TASK run on oxygen vacancy near the GeO2/Ge(111) interface, 4.7 Å into the amorphous GeO2 from interface 1, at a site bonded to 2 Ge (remark: one site in one model; one charge is only metastable; the same calculation in HSE06 missed its lab check) finished: thermodynamic transition level ε(+2/+1) relative to the Ge valence band maximum = -0.71 eV, thermodynamic transition level ε(+2/0) relative to the Ge valence band maximum = -1.35 eV, thermodynamic transition level ε(+1/0) relative to the Ge valence band maximum = -1.99 eV